DFT results

With rigid-ion Morse (force field), we obtain for Cu2O (space group Pn-3m) (+3% uniaxial strain along [111], other dimensions held) an E_strained − E_unstrained of 4.842 meV per atom and a uniaxial stress (+ tensile, − compressive) of 3.916 GPa. Calculations on GaAlSbBi (space group P3m1) (-1.5% biaxial strain in the (0001) plane) with WC yield an E_strained − E_unstrained of 4.963 meV per atom and an average in-plane stress (σxx + σyy)/2 (tensile > 0) of -1.715 GPa. Calculations on GeO4Si (space group No. 150) ((0001) biaxial strain, ε = -0.8%) with GGA-PBE yield an E_strained − E_unstrained of 0.632 meV per atom and an average in-plane stress (σxx + σyy)/2 (tensile > 0) of -0.559 GPa. Calculations on alpha-quartz silica (space group No. 154) (+2% uniaxial strain parallel to [0001]) with rigid-ion Morse (force field) yield an E_strained − E_unstrained of 1.573 meV per atom and a uniaxial stress (+ tensile, − compressive) of 1.955 GPa. With GGA-PBEsol, we obtain for Cd4S2SeTe (space group No. 8) ((001) biaxial strain, ε = -3%) an E_strained − E_unstrained of 11.09 meV per atom and an average in-plane stress (σxx + σyy)/2 (tensile > 0) of -2.093 GPa. Calculations on magnesium cadmium zinc oxide (Mg2Cd2Zn3O7) (space group No. 160) ((0001) biaxial strain, ε = +1.2%) with GGA-PBE yield an E_strained − E_unstrained of 2.054 meV per atom and an average in-plane stress (σxx + σyy)/2 (tensile > 0) of 2.161 GPa. With CHGNet 0.3.0 (machine-learned potential), we obtain for B2 cobalt aluminide (space group No. 221) ((001) biaxial strain, ε = -0.5%) an E_strained − E_unstrained of 0.340 meV per atom and an average in-plane stress (σxx + σyy)/2 (tensile > 0) of -0.877 GPa. With GGA-PBE, we obtain for GeMg2O6Sn (space group No. 146) (-1% uniaxial strain parallel to [11-20]) an E_strained − E_unstrained of 0.825 meV per atom and a uniaxial stress (+ tensile, − compressive) of -2.357 GPa. With GFN1-xTB (tight binding), we obtain for MoS3Se3W2 (space group No. 8) ((001) biaxial strain, ε = +0.8%) an E_strained − E_unstrained of 0.935 meV per atom and an average in-plane stress (σxx + σyy)/2 (tensile > 0) of 1.018 GPa. Calculations on the Fe-Pt compound FePt3 (space group No. 123) ((001) biaxial strain, ε = +2.25%) with MEAM (force field) yield an E_strained − E_unstrained of 8.840 meV per atom and an average in-plane stress (σxx + σyy)/2 (tensile > 0) of 4.098 GPa. With MACE-MPA-0 (machine-learned potential), we obtain for Sn2GeSeTe2 (space group P3m1) (+1.5% shear strain between [1-100] and [0001]) an E_strained − E_unstrained of 0.294 meV per atom and a shearing stress of 0.215 GPa. Calculations on In2PAs (space group P3m1) (-0.5% uniaxial strain along [0001]) with LDA yield an E_strained − E_unstrained of 0.201 meV per atom and a uniaxial stress (+ tensile, − compressive) of -0.520 GPa. With GFN1-xTB (tight binding), we obtain for tungsten molybdenum selenide (WMo3Se8) (space group No. 187) ((0001) biaxial strain, ε = +1%) (remark: doubtful: it relaxed to a cell whose proportions differ from the given one's by over 8%) an E_strained − E_unstrained of 1.985 meV per atom and an average in-plane stress (σxx + σyy)/2 (tensile > 0) of 1.587 GPa. Calculations on Al3B5As8 (space group Cm) (+1% biaxial strain in the (010) plane) with PET-MAD-S 1.6 (machine-learned potential) yield an E_strained − E_unstrained of 2.341 meV per atom and an average in-plane stress (σxx + σyy)/2 (tensile > 0) of 2.059 GPa. With PET-OMat-S (machine-learned potential), we obtain for strontium titanium ruthenium oxide (Sr2TiRuO6) (space group No. 123) ((001) biaxial strain, ε = +0.8%) an E_strained − E_unstrained of 1.559 meV per atom and an average in-plane stress (σxx + σyy)/2 (tensile > 0) of 2.486 GPa. With PET-OMat-S (machine-learned potential), we obtain for a 2D slab of lead(II) oxide (+0.5% equibiaxial in-plane strain) an E_strained − E_unstrained of 0.231 meV per atom and a mean normal membrane stress (tension positive) of 0.206 N/m. With MACE-MPA-0 (machine-learned potential), we obtain for barium manganese antimonide (BaMn2Sb2) (space group No. 139) (+2.4% uniaxial strain parallel to [110]) (remark: not the ground state) an E_strained − E_unstrained of 1.836 meV per atom and a uniaxial stress (+ tensile, − compressive) of 0.919 GPa. With PET-OMat-S (machine-learned potential), we obtain for In4SSe2Te (space group No. 42) ((001) biaxial strain, ε = -3%) an E_strained − E_unstrained of 8.834 meV per atom and an average in-plane stress (σxx + σyy)/2 (tensile > 0) of -1.636 GPa. Calculations on Ge3Si7 (space group Cm) (-2.4% uniaxial strain along [010]) with GGA-PBE yield an E_strained − E_unstrained of 5.822 meV per atom and a uniaxial stress (+ tensile, − compressive) of -3.684 GPa. With PBE+D4, we obtain for sphalerite-type cadmium selenide ((111) biaxial strain, ε = +1.5%) an E_strained − E_unstrained of 3.193 meV per atom and an average in-plane stress (σxx + σyy)/2 (tensile > 0) of 1.181 GPa. With MACE-MPA-0 (machine-learned potential), we obtain for TiTaC2 (space group Pmmn) (+2.4% uniaxial strain along [100], other dimensions held) an E_strained − E_unstrained of 10.67 meV per atom and a uniaxial stress (+ tensile, − compressive) of 13.00 GPa. Calculations on YScGaN3 (space group P3m1) (-1.5% biaxial strain in the (0001) plane) with PET-OMat-S+D3(BJ) (machine-learned potential) yield an E_strained − E_unstrained of 6.869 meV per atom and an average in-plane stress (σxx + σyy)/2 (tensile > 0) of -6.542 GPa. Calculations on kalsilite (AlKO4Si) (space group No. 173) ((0001) biaxial strain, ε = +1%) with PET-OMat-S (machine-learned potential) yield an E_strained − E_unstrained of 1.095 meV per atom and an average in-plane stress (σxx + σyy)/2 (tensile > 0) of 1.153 GPa. With PET-OMat-S (machine-learned potential), we obtain for tungsten molybdenum oxide (W2MoO9) (space group No. 164) ((0001)-plane biaxial strain: +3%, cell clamped out of plane) an E_strained − E_unstrained of 35.12 meV per atom and an average in-plane stress (σxx + σyy)/2 (tensile > 0) of 12.39 GPa. With MACE-MPA-0 (machine-learned potential), we obtain for cobalt hafnium silicide (Co2HfSi2) (space group No. 139) ((001)-plane biaxial strain: -4.5%, cell clamped out of plane) an E_strained − E_unstrained of 76.12 meV per atom and an average in-plane stress (σxx + σyy)/2 (tensile > 0) of -21.55 GPa. Calculations on a 2D slab of MoReS2Se2 (uniaxially strained in-plane by +1.5%, normal to a shortest lattice vector) with PET-MAD-S 1.6 (machine-learned potential) yield an E_strained − E_unstrained of 1.219 meV per atom and a 2D uniaxial stress σ (positive in tension) of 0.861 N/m. With PET-OMAD-S (machine-learned potential), we obtain for Cd2S3SeZn2 (space group No. 156) ((0001) biaxial strain, ε = +1.5%) an E_strained − E_unstrained of 3.218 meV per atom and an average in-plane stress (σxx + σyy)/2 (tensile > 0) of 1.481 GPa. Calculations on C8Si7Sn (space group No. 156) ((0001) biaxial strain, ε = -1.2%) with PET-MAD-S 1.6 (machine-learned potential) yield an E_strained − E_unstrained of 5.139 meV per atom and an average in-plane stress (σxx + σyy)/2 (tensile > 0) of -6.338 GPa. With PBE+D3(BJ), we obtain for the Bi-Sn compound BiSn (space group No. 225) (+1% uniaxial strain parallel to [110]) an E_strained − E_unstrained of 0.226 meV per atom and a uniaxial stress (+ tensile, − compressive) of 0.243 GPa. Calculations on skippenite (Bi2Se2Te) (+1.6% uniaxial strain parallel to [11-20]) with GFN1-xTB (tight binding) yield an E_strained − E_unstrained of 0.835 meV per atom and a uniaxial stress (+ tensile, − compressive) of 0.608 GPa. Calculations on S7TeW4 (space group No. 156) (+1.5% uniaxial strain parallel to [11-20]) with PET-OMAD-S+D3(BJ) (machine-learned potential) yield an E_strained − E_unstrained of 2.556 meV per atom and a uniaxial stress (+ tensile, − compressive) of 3.204 GPa. Calculations on baddeleyite (zirconia) (+2% uniaxial deformation along [001], cell otherwise fixed) with LDA yield an E_strained − E_unstrained of 3.035 meV per atom and a uniaxial stress (+ tensile, − compressive) of 5.064 GPa.